Simulation summary

hybrid DFT (HSE06) predicts that a neutral In antisite on the Na site in ordered K0.5Na0.5InI2 (P2/m) (periodic cell with 32 atoms) has a calculated largest energy gap near the Fermi level of 2.848 eV and a calculated HOMO-LUMO energy gap ΔEHL of 2.848 eV.